{"formula": "P at the Σ9 (114)[1-10] symmetric tilt boundary in body-centred cubic Mo", "case": "replacing Mo, 2.37 solute atoms per nm²", "xc": "DFT (r2SCAN)", "min. P-Mo interatomic distance, d_min [angstrom]": 2.46, "Bader-analysis charge state of the phosphorus solute (negative = electrons gained) [e]": -1.20, "change in grain boundary normal expansion with respect to the clean boundary [angstrom]": -0.16}